Computed values

hydrogen-assisted abstraction MoCl$_{4}$* + H* → MoCl$_{3}$* + HCl* on Mo(321) precovered with 10.8 H per nm², slab area 1.11 × 10⁻¹⁴ cm² per cell; harmonic transition-state theory on rev-vdW-DF2 (remark: this method missed its lab check on clean surfaces' barriers; an adsorbed state may be short-lived; it may split as it lands; the layer rearranges into a higher form than its reference, and a lower one may exist; only an estimate, as no saddle converged; may be too fast, as any rise to the separated fragments isn't counted); log10 of the forward rate constant in s⁻¹ at 200 °C, per site at unit coverages -7.8; log10 of the forward rate constant in s⁻¹ at 300 °C, per site at unit coverages -3.9; log10 of the forward rate constant in s⁻¹ at 400 °C, per site at unit coverages -1.2
Ru(0001)-(2×2) with 0.25 ML of O in hcp sites, Br atom (in Br3Ti; bonded to Ti, and to Ru of the surface) of reacted TiBr4 (split into Br3Ti (on O and Ru) and Br (on Ru)), surface concentration Γ = 0.99 nm⁻²; RPBE ΔSCF on r²SCAN+rVV10 geometries (remark: its lab check passed, but had no case like this; other products may be lower); Br 3d5/2 core-level binding energy (CLBE, Fermi-level reference, aligned to one measured peak) 69.05 eV
reaction NiCp(NO)* → Ni(Cp)* + NO* on Al-terminated Ni2Al3(10-11); optB88-vdW//rev-vdW-DF2 (remark: the same calculation in rev-vdW-DF2 missed its lab check; it probably has a faster way to split; only an estimate, as no saddle converged; further bonds break past the saddle); forward barrier E$_{a}$,fwd, referenced to the adsorbed reactant 0.36 eV; transition-state energy relative to the gas-phase reactant -3.11 eV
H diffusion along the coincidence interface of Ir(111) with O-terminated α-quartz SiO2(0001), matched at 13:4 surface cells, rotated by 13.9°, SiO2 strained by -0.4% and -0.4%; RPBE (remark: the same calculation in r2SCAN missed its lab check; an idealized interface); H_i migration barrier, [-101] direction 0.60 eV; H_i migration barrier, [1-21] direction 0.60 eV
reaction SiH$_{3}$SiH$_{2}$SiH$_{2}$* → SiH$_{2}$SiH$_{2}$* + SiH$_{3}$* on Mo/Si-terminated tetragonal MoSi$_{2}$(110); rev-vdW-DF2 (remark: not checked against measurements; a bond is so stretched that an adsorbate may be little more than its pieces); ΔE$_{rxn}$ (species adsorbed separately) 0.08 eV
monoclinic hafnium(IV) oxide, Ti$_\text{Hf}$–F$_\text{i}$ center, charge -2, spin 1/2, about C1 symmetry, nucleus: Ti with 7 O at 1.97 to 2.39 Å, part of the defect and with the most spin; DFT-HSE06 (remark: transition-metal guests' couplings missed their lab check; the orbital term is left out, and may be large); A$_{dip}$(⁴⁷Ti) (A∥ = A$_{iso}$ + 2A_dip) 16.4 MHz
gallium zinc oxide (amorphous, 2 Ga per 1 Zn), O atom (bonded to 3 Ga; 3.64 Å from the defect) at an O vacancy (charge +2; the missing O was bonded to 2 Ga and 2 Zn; nearest metals Ga at 2.1 Å, Ga at 2.3 Å, Zn at 2.4 Å, Zn at 2.7 Å and Ga at 3.6 Å); HSE06 on r²SCAN geometries (remark: such values missed their lab check; a learned potential made the glass); ¹⁷O QCC (C_Q) 6.85 MHz
monoclinic zirconium(IV) oxide, C$_\text{O}$–La$_\text{Zr}$ center, energetically preferred configuration in each charge state; DFT-HSE06 (remark: the supercell may bias an open shell's anisotropy; its two charges lie on unlike sites or axes; it may have changed its form; not checked against measurements); thermodynamic transition level ε(+3/0) relative to the valence band maximum under -2% biaxial strain in the (001) plane 2.993 eV
A-type lanthanum sesquioxide, Al$_\text{La}$–Sr$_\text{La}$ center, charge 0, spin 1/2, about C1 symmetry, nucleus: Sr with 6 O at 2.39 to 2.81 Å, part of the defect, 5.46 Å from the atom with the most spin; DFT-HSE06 (remark: a lower, rearranged state exists; the isotropic part lacks core polarization); principal HFCC A(⁸⁷Sr), smallest in magnitude 0.12 MHz; ⁸⁷Sr A-tensor principal component (second largest in magnitude) 0.28 MHz; strontium-87 hyperfine tensor eigenvalue with the largest absolute value 0.29 MHz
β-Si3N4(0001) with 6.0 OH and 6.0 NH per nm², C atom (in C12H33HfN4; bonded to 2 H, N and C; one of 4 alike) of reacted Hf(NEtMe)4 (turned into C12H33HfN4 (with H from the slab, on O)), coverage 0.67 per nm²; PBEsol ΔSCF on r²SCAN+rVV10 geometries (remark: not checked against measurements; the surface is metastable, as it has a lower form; other products may be lower); C 1s chemical shift referenced to the carbon atom bonded to 2 H, N and C in the free tetrakis(ethylmethylamido)hafnium molecule 0.16 eV
titanium(IV) carbide (Fm-3m), Sb$_\text{Ti}$; PBEsol on r²SCAN geometries (remark: not checked against measurements); solution energy of Sb relative to bulk Sb and bulk Ti 6.95 eV
amorphous Ga2O3, Ga atom (bonded to 5 O; to 4 O without the defect; 3.87 Å from the defect) at an O vacancy holding one H (charge +1; as H on metal; the missing O was bonded to 3 Ga; nearest metals Ga at 1.6 Å, Ga at 2.8 Å, Ga at 3.0 Å, Ga at 3.1 Å and Ga at 3.3 Å); DFT-r2SCAN (remark: such values missed their lab check; a learned potential made the glass); gallium-71 quadrupolar coupling C_Q 21.6 MHz; η$_{Q}$ 0.75
bare 4H-SiC(11-20), surface Si atom (bonded to 3 C, and to Cl of the adsorbate; level with the adsorbate-free surface's top heavy atom) beside reacted HCl (split into Cl (on Si) and H (on C)), coverage 0.93 per nm²; PBEsol ΔSCF on r²SCAN+rVV10 geometries (remark: other products may be lower); Si 2p3/2 binding energy (referenced to the vacuum level of the adsorbate-free surface, calibrated to one measured line) 105.64 eV; Si 2p3/2 chemical shift referenced to the substrate's own Si 2p3/2 line 0.07 eV
product complex of the gas-phase ligand exchange Ir(acac)(cod) + BCl3 → Ir(cod)Cl + BCl2OC(CH3)(CHC(CH3)(O)), singlet; acac: acetylacetonate, cod: 1,5-cyclooctadiene; PBE0-D3(BJ)//ωB97X-D3(BJ) (remark: not checked against measurements); H − H(separated reactants) at 298 K -141.8 kJ/mol
Cr adatom on Re(0001); r²SCAN+rVV10 (remark: functionals disagree on its spin); nearest-neighbor Re distance at the lowest-energy site 2.65 Å; h$_{ad}$ at the global-minimum site (zero at the clean surface's outermost atom) 2.12 Å; q$_{Bader}$ at the most stable adsorption site 0.51 e; absolute Hirshfeld spin moment of the adatom at its most stable site 4.18 Bohr magnetons; energy of the hcp hollow relative to the fcc hollow -0.035 eV
wurtzite-type Al$_{0.86}$B$_{0.14}$N(0001) layer contacted on both sides by grounded MoSi$_{2}$(110) electrodes, 8 cation planes thick, ordered alloy with zigzag chains of the rarer cation, tetragonal MoSi2 strained to fit the film, abrupt single-domain model, planes counted from the interface that the polarization points away from; r²SCAN+rVV10 (remark: not checked against measurements; an electrode reconstructed); out-of-plane polar off-centering of cations relative to anions in cation plane 1 0.54 Å; out-of-plane polar off-centering of cations relative to anions in cation plane 2 0.55 Å; out-of-plane polar off-centering of cations relative to anions in cation plane 3 0.55 Å; out-of-plane polar off-centering of cations relative to anions in cation plane 4 0.55 Å; out-of-plane polar off-centering of cations relative to anions in cation plane 5 0.55 Å; out-of-plane polar off-centering of cations relative to anions in cation plane 6 0.56 Å
unpassivated germanium (100) in the p(2×2) tilted-dimer structure, Cl atom (in Cl3Ti; bonded to Ti; Cl-Ti 2.19 Å) of the adsorbed product of the step TiCl4 → TiCl3* + Cl*, surface concentration Γ = 0.78 nm⁻²; HSE06 ΔSCF on r²SCAN+rVV10 geometries (remark: its lab check passed, but had no case like this; the product may have lower forms; less sure, as electrons probably drifted into a level that the hole pulls down); Cl 2p3/2 binding energy (referenced to the vacuum level of the adsorbate-free surface, calibrated to one measured line) 203.93 eV
amorphous oxide with a metal composition of In:Ga:Zn = 1:1:2, Ga atom (bonded to 4 O; 3.51 Å from the defect) at an O vacancy holding one H (charge -1; as H on metal; the missing O was bonded to 1 In, 1 Ga and 2 Zn; nearest metals In at 1.7 Å, Zn at 2.1 Å, Zn at 2.2 Å, Ga at 2.6 Å and Ga at 3.5 Å); LAK on r²SCAN geometries (remark: such values missed their lab check; a learned potential made the glass; metals trap two of the electrons, and in HSE06 such forms are almost never as stable as charge +1); gallium-71 quadrupolar coupling C_Q 25.0 MHz
fourth transition state in the aqueous cleavage of the Ge-N bond of GeF3-NH2 (a cluster model of the oxidised surface of a nitride of Ge) by HF, 3 further explicit waters, etchant at 1 mol/L, associative path; at this point: Ge-N breaks and 3 H transfers; ωB97M-V/SMD//B3LYP-D4; Ge–N(leaving group) Wiberg bond index 0.09; intrinsic atomic orbital partial charge on the central germanium atom 1.89 e; IAO charge on the leaving N -0.84 e
alpha-aluminum(III) oxide, Ca$_\text{Al}$–Cu$_\text{i}$ center, charge +1, spin 1/2, about C1 symmetry, nucleus: O with 4 Al at 1.88 to 2.09 Å and 1 Cu at 2.02 Å, 2.02 Å from the atom with the most spin; DFT-HSE06; ¹⁷O Fermi contact term -12.5 MHz; axial component of the ¹⁷O hyperfine tensor, (A∥ − A$_{iso}$)/2 -6.60 MHz; nuclear quadrupole coupling constant of ¹⁷O 1.79 MHz; quadrupolar asymmetry parameter η$_{Q}$ 0.21; local spin population from Voronoi analysis 0.029 electrons; s-projected spin magnetization within the atom's PAW sphere 0.002 electrons
O$_{3}$* → O$_{2}$* + O* on Cp-precovered Rh(211) (1.7 Cp/nm²), slab area 1.78 × 10⁻¹⁴ cm² per cell; harmonic transition-state theory on RPBE//rev-vdW-DF2 (remark: the search may have missed a lower arrangement of the layer; no saddle was found on the path); log10 of the unblocked reaction probability per gas-surface encounter at 300 °C (no blocking by the layer) 0.0
an extra Ir atom in amorphous SiO2 with one OH group to six Si, charge +2, Fermi level at mid-gap, mean over cells' lowest sites; DFT-r2SCAN (remark: not checked against measurements; the glass is a bond-switching model); E$_{sol}$ (ref. bulk Ir) 6.99 eV; solution energy (atomic Ir reference) -0.11 eV
breaking of the germanium–germanium bond in GeH(GeH$_{3}$)(OH)-GeH$_{3}$ (a molecular model of germanium) by the HF$_{2}$⁻ anion with the NH$_{4}$⁺ cation in water, extra explicit H2O: 3, etchant: 1 mol/L, preassociated, pathway: direct, no adduct; PBE0-D3(BJ)/SMD//B3LYP-D4 (remark: this method missed its lab check; a lower path may exist; ωB97M-V's barriers for Ge and SiGe are far above those from measured etch rates); largest free energy barrier at 25 °C measured from the reactants or any preceding minimum 139.2 kJ/mol; log10 of the pseudo-first-order Eyring rate constant per bond in s⁻¹ at 25 °C and 1 mol/L preassociated etchant -11.6
Si–O bond cleavage in SiF$_{3}$-OSiH$_{3}$ (SiO$_{2}$ cluster model) by HF with H$_{3}$PO$_{4}$ in aqueous solution, 3 additional explicit water molecules, 1 M preassociated etchant, associative pathway; r²SCAN-D4/SMD//B3LYP-D4 (remark: this method missed its lab check); log10 of the pseudo-first-order Eyring rate constant per bond in s⁻¹ at 25 °C and 1 mol/L preassociated etchant 6.3